DFT results

Task: estimate the r²SCAN on HSE06 geometries result for a Ga–Ga defect pair (Ga<sub>Si</sub>–Ga<sub>Si</sub>) in silicon (charge -1, spin 1/2, about D3d symmetry, nucleus: Si with 4 Si at 2.35 to 2.36 Å, 5.87 Å from the atom with the most spin, mean of 6 alike) (remark: the isotropic part lacks core polarization).
Answer: isotropic hyperfine constant a(²⁹Si) -8.84 MHz and anisotropic ²⁹Si hyperfine constant b (A∥ = a + 2b) -1.63 MHz